DFT results

MS0 predicts that a (010)-oriented film of intermetallic WPt$_2$ (~8 Å thick, outermost Pt replaced by Ir) has a density of states within about 0.2 eV of the Fermi level of 1.129 states/eV per atom.

AM05 gives GeLa$_2$Ni$_4$P$_3$ (No. 35) a density of states within about 0.4 eV of the Fermi level of 0.544 states/eV per atom.

PBEsol gives substitutional cobalt on the iridium site in barium iridium oxide (Ba$_2$Ir$_3$O$_9$) (No. 197) (1 out of 6) a density of states within about 0.4 eV of the Fermi level of 0.621 states/eV per atom, a spin polarisation near the Fermi level of -4.95 %, a net spin moment of the cell of 1.075 μB and a largest spin moment on one atom of 0.490 μB.

PBEsol+SOC gives ytterbium iron germanide (YbFe$_2$Ge$_2$) (No. 139) (remark: 4f moments left out) a density of states within about 0.4 eV of the Fermi level of 0.878 states/eV per atom, a largest spin moment on one atom of 1.830 μB and a largest orbital moment on one atom, in size of 0.059 μB.

r²SCAN+D4 predicts that a neutral aluminum monovacancy (site 4 of 4) in Al$_4$B$_3$GaN$_8$ (No. 8) (32-atom cell, μ$_i$ = μ$_i$(pure element)) has a defect formation energy of 8.78 eV.

HSEsol gives the (100) surface plane of intermetallic Ir$_2$CoNi (No. 119) (thickness t = 5.4 Å) a calculated band gap of 0.00 eV.

PBEsol gives a neutral Ni-on-Zr antisite in Zr3PtNi2Zn3 (P31m) (27-atom cell) a density of states within about 0.4 eV of the Fermi level of 0.701 states/eV per atom.

r²SCAN+D3(BJ) gives Cl$_2$OOs (No. 71) a volume of 18.4 Å³ per atom.

r²SCAN gives the (001) surface plane of intermetallic FeAl (No. 74) (thickness t = 16.3 Å) a spin polarisation near the Fermi level of -37.77 % and a largest spin moment on one atom of 2.772 μB.

v2-sregTM gives CuZn2Al (I4/mmm) a density of states within about 0.4 eV of the Fermi level of 0.330 states/eV per atom.

HISS gives yttrium iron germanide (YFe$_2$Ge$_2$) (No. 139) (remark: doubtful: the run may have ended in a false, metastable or unconverged electronic or spin state) a density of states within about 0.2 eV of the Fermi level of 0.230 states/eV per atom, a spin polarisation near the Fermi level of 0.95 % and a largest spin moment on one atom of 1.497 μB.

LC-ωPBE gives Dion–Jacobson CsBiNb2O7 a calculated widest gap near the Fermi level of 9.119 eV and a calculated gap between filled and empty levels of 9.119 eV.

PBEsol gives ordered Ge$_{0.125}$Si$_{0.875}$ (No. 12) a density of states within about 0.4 eV of the Fermi level of 0.459 states/eV per atom.

HSE06 predicts that a sheet of ZrF4 has an electron affinity of 3.52 eV.

r²SCAN+SOC gives Hf2TiGe2 (P4/mbm) a density of states within about 0.2 eV of the Fermi level of 0.717 states/eV per atom.

PBEsol+DMFT gives substitutional zirconium on the hafnium site (next to 6 N) in CHf$_2$N$_2$V (No. 156) (1 out of 8) (remark: doubtful: the cells may differ in a second way, such as a distortion that only some of them made, so their differences needn't come from the stated change) a largest lasting moment of a d shell in the paramagnet of 0.464 μB and a largest instantaneous moment of a d shell of 1.844 μB.

PET-OMAD-S (machine-learned potential) predicts that ordered Mo$_{0.75}$W$_{0.25}$Pt$_2$ (No. 12) has an energy of formation of -0.39 eV per atom.

PBEsol gives the (10$\bar{1}$0) surface plane of intermetallic CaMgCu (No. 189) (thickness t = 13.0 Å) a work function of 2.93 eV.

PBEsol gives intermetallic IrAuSn$_4$ (No. 123) a lowest optical phonon at the zone centre (negative if imaginary) of 62.35 cm⁻¹.

r²SCAN+D3(BJ) predicts that Pt3Sn2SeS9 (Cm) has an energy of formation of -0.53 eV per atom.

r²SCAN+rVV10 predicts that rhombohedral GaLaO$_3$ (remark: doubtful: it includes the strain energy of another functional's geometry) has an energy of formation of -3.04 eV per atom.

TM predicts that the (10$\bar{1}$1) surface plane of tin bismuth phosphide (Sn$_4$Bi$_2$P) (No. 166) (thickness t = 7.4 Å) (remark: doubtful: it includes the strain energy of another functional's geometry) has a surface energy of 0.39 J/m².

SOGGA gives a neutral La-on-Zn antisite (site 2 of 3) in MgLa2Pt3Zn4 (P-4m2) (30-atom cell, from the pure elements) (remark: doubtful: it includes the strain energy of another functional's geometry) a defect formation energy of 0.20 eV.

rVV10 gives HfS$_3$Te$_3$Zr$_2$ (No. 1) a lattice constant a of 3.808 Å, a lattice constant b of 6.538 Å, a lattice constant c of 10.14 Å, a density of 5.648 g/cm³, a mean distance to the nearest neighbour of 2.662 Å and a mean spacing of the layers of 6.510 Å.

PBEsol gives substitutional indium on the vanadium site in scandium vanadium oxide (ScVO$_4$) (No. 15) (1 out of 4) (remark: doubtful: two programs disagree under PBEsol) a substitution energy of 7.23 eV.

r²SCAN gives the (110) surface plane of zirconium lead oxide (ZrPbO$_4$) (No. 109) (thickness t = 7.4 Å) a surface energy of 1.16 J/m².

r²SCAN predicts that the (11$\bar{2}$0) surface plane of bismuth indium oxide (BiInO$_3$) (No. 161) (thickness t = 8.8 Å) has a calculated smallest direct gap of 2.721 eV.

HSE06 predicts that neutral interstitial hafnium in intermetallic HfIn$_2$ (No. 123) (cell size N$_{atoms}$ = 24) has a density of states within about 0.4 eV of the Fermi level of 0.518 states/eV per atom.

r²SCAN gives a neutral nickel monovacancy in strontium nickel vanadium oxide (SrNi$_2$V$_2$O$_8$) (No. 148) (cell size N$_{atoms}$ = 52) a net spin moment of the cell of 0.000 μB and a largest spin moment on one atom of 1.650 μB.

PBEsol predicts that Ba$_2$BiCa$_2$SSb (No. 107) has a bulk modulus of 37 GPa.

HSE06 predicts that the (010) surface plane of intermetallic Mg$_8$Au$_3$Bi$_2$ (No. 65) (thickness t = 14.6 Å) has a density of states within about 0.2 eV of the Fermi level of 0.303 states/eV per atom.

HSE06 gives the (11$\bar{2}$0) surface plane of LaSeTeTl (No. 160) (thickness t = 4.5 Å) an electron affinity of 2.55 eV.